First-principles data

HSE06 hybrid DFT gives a phosphorus-site vacancy adjacent to a tellurium atom occupying a phosphorus lattice site in zincblende gallium phosphide in F$\bar{4}$3m, #216 (charge +1, spin 1/2, about C1 symmetry, nucleus: P with 4 Ga at 2.35 to 2.43 Å, 5.78 Å from the atom with the most spin) (remark: this charge is never the stable one; the isotropic part lacks core polarization) a ³¹P A-tensor principal component of least magnitude of 107 MHz, a median-magnitude eigenvalue of A(³¹P) of 109 MHz and a ³¹P HFC A$_{zz}$ (principal value of largest magnitude) of 131 MHz.